DFT results

monolayer of MoS2, then modified (added O: 5.7 per nm²), recoil ejection of MoO6S from the surface, kick along the outward normal to the group MoO6S as a whole, which has 1 Mo-O bond to the surface and whose Mo lies 2.66 Å below the highest atom, 1.40 nm² cell at 0 K, one trajectory after a recoil of 2.389 eV by r2SCAN molecular dynamics (remark: may be off, as the trajectory didn't conserve energy well) -> rise of the MoO6S (at 38.04 fs) 0.510 Å, rise of the MoO6S (at 92.04 fs) 1.02 Å, rise of the MoO6S (at 170.04 fs) 1.52 Å